Calculations on the reaction Si2Cl6(g) → Si2Cl5* + Cl* (dissociative adsorption) at two neighbouring rebonded atoms at a step's foot (bare Si and bare Si) on otherwise hydrogen-covered silicon (001)-(2×1) surface with SB steps in the rebonded configuration (4.73 nm² cell) with r²SCAN+rVV10 yield a length of the new Si-Si bond in the product of 2.35 Å and a length of the new Cl-Si bond in the product of 2.08 Å.
With r²SCAN+rVV10, we obtain for the reaction SiCl3CH3(g) → SiCl2CH3* + Cl* (dissociative adsorption) at two neighbouring top atoms (bare Si and bare Si) on otherwise H-terminated 4H-SiC(0001) (0.98 nm² cell) a length of the new Si-Si bond in the product of 2.54 Å and a length of the new Cl-Si bond in the product of 2.07 Å.